Calculated properties

cubic Laves phase HfCr₂, neutral missing Cr atom, supercell size: 24 atoms; DFT-r2SCAN; DOS within ~0.4 eV of EF 0.913 states/eV per atom
ScSe₂ in P-1, 2D sheet, 1L; HSE06+BSE; binding energy of the lowest zero-momentum exciton 1.165 eV; lowest dipole-allowed exciton energy 1.771 eV
ScAgP2O7 in C2, As substituting for P, 1 in 6; DD-PBE0; calculated largest energy gap near the Fermi level 5.936 eV; calculated E_LUMO − E_HOMO 5.936 eV
WRu₃Si₂(110) slab in P4/mmm, t_film = 8.1 Å; r2SCAN+SOC; calculated band gap 0.00 eV
TiPt₄Se₅Te₅ in P3m1, neutral missing Te atom (site 3 of 5), 45-site supercell, all Δμ = 0 relative to the elemental phases; HSE06+D3(BJ) (remark: doubtful: it includes the strain energy of another functional's geometry); formation energy E_f 2.16 eV
Rh₈Ni(001) slab in I4/mmm, t_film = 5.6 Å; DFT-r2SCAN; mean distance to the closest neighbouring atom 2.582 Å; vertical distance between the film's topmost and bottommost nuclei 3.658 Å; minimum interatomic distance 2.537 Å
Y₃RhPd₂In₂Sn(010) slab in Amm2, t_film = 13.2 Å; PET-OMat-S (machine-learned potential); γ_surf 1.20 J/m^2
CsLiTeBr₄Cl₂ in C2; DFT-HSE06; calculated band gap 3.42 eV
WSi2C3 in Imm2, (010) surface, 14.3 Å film; DFT-PBEsol; DOS within ~0.2 eV of EF 0.322 states/eV per atom
zircon-type YCrO₄(110) slab, t_film = 5.0 Å; DFT-PBEsol; work function φ 4.92 eV
MgHgZn2Te4 in R3m, Al substituting for Zn (site 2 of 2), 1 in 8; MS-PBEl (remark: doubtful: it includes the strain energy of another functional's geometry); substitutional energy 0.76 eV
Pd₈AuZn₂(100) slab in C2/m, t_film = 13.1 Å; DFT-PBEsol; calculated band gap 0.00 eV
NiAgRuCu₂Al₅ in Cm; revTPSS (remark: doubtful: it includes the strain energy of another functional's geometry); mixing enthalpy with respect to Cm NiAg₂Cu₂Al₅ and Cm NiRu₂Cu₂Al₅ -11.63 meV per atom
Ca₃MnN₃ in Cmcm, C-on-N substitution (5-fold site), 1/12 substitution; DFT-r2SCAN; total spin magnetic moment of the cell 1 μ_B; max. atomic spin moment ms 1.663 μ_B
Ca₃Zn(010) slab in Pnma, t_film = 5.0 Å; vdW-DF-cx; work function φ 1.16 eV
Hf3AlCN in P-3m1, neutral Hf vacancy (next to 6 C), 48-atom cell, from the pure elements; BEEF-vdW (remark: doubtful: it includes the strain energy of another functional's geometry); formation energy E_f 7.47 eV
Al₅P₃As₂, (010) surface slab, roughly 8 Å in thickness, corresponding to a {110} face of the cubic parent; HISS; calculated smallest direct gap 2.420 eV
Hf2SiAsTe2, neutral Hf-on-Te antisite in a sheet, 54-atom cell; DFT-PBEsol; DOS within ~0.4 eV of EF 0.307 states/eV per atom
SrRu₂O₆ in P-31m, Fe-on-Ru substitution, 1/6 substitution; PBEsol+DMFT; largest lasting magnetic moment of any d shell in the paramagnetic regime 2.881 μ_B; largest instantaneous d-electron local moment 3.127 μ_B
FePd₃(100) slab in I4/mmm, t_film = 5.8 Å; DFT-PBEsol; magnetic moment 1.08 μB/atom
KLi6BiO6 in R-3m; AM05; calculated largest energy gap near the Fermi level 2.802 eV; calculated E_LUMO − E_HOMO 1.673 eV
WMoS₂Te₂ in Pm, 2D sheet, 1L; DFT-HSE06; calculated band gap 1.78 eV
Sr₂CuO₂ClI(100) slab in I4mm, t_film = 7.9 Å; DFT-r2SCAN; DOS within ~0.2 eV of EF 0.211 states/eV per atom
MgZn3S4 in I-42m, Cl substituting for S, 1 in 16; DFT-PBEsol; calculated E_LUMO − E_HOMO 0.000 eV